* Sn₃Pr, (111) film, approximately 8 Å thick, with In on the outermost Sn sites: PBEsol (remark: doubtful) mean density of states in a window of roughly ±0.2 eV centred on EF 2.266 states/eV per atom
* Sn₃Rh₂IrSc₃ [#189], (10-10) facet, 6.4 Å thick: r2SCAN mean density of states in a window of roughly ±0.2 eV centred on EF 0.733 states/eV per atom
* Y4Rh2Au, (10-11) film, about 12 Å thick (on the ordered crystal's own axes), with La for the outermost Y: r2SCAN mean density of states in a window of roughly ±0.2 eV centred on EF 0.745 states/eV per atom
* PdRhLa₂Ge₄ [#38], (110) facet, 6.2 Å thick: r2SCAN mean density of states in a window of roughly ±0.2 eV centred on EF 0.465 states/eV per atom
* Al₃Rh₂Nb [#123]: r²SCAN+SOC mean density of states in a window of roughly ±0.2 eV centred on EF 0.362 states/eV per atom
* AgRuZrSc [#99], (110) facet, 9.0 Å thick: HSE06 mean density of states in a window of roughly ±0.2 eV centred on EF 0.513 states/eV per atom
* SnGe₄C [#119], (100) facet, film thickness: 7.6 Å, termination: H: PBEsol mean density of states in a window of roughly ±0.2 eV centred on EF 0.068 states/eV per atom, E_surf with the bulk solid and H₂ molecules as reference states -0.211 J/m²
* Ir₂RhTe₆ [#12], (110) facet, 7.9 Å thick: WC mean density of states in a window of roughly ±0.2 eV centred on EF 0.698 states/eV per atom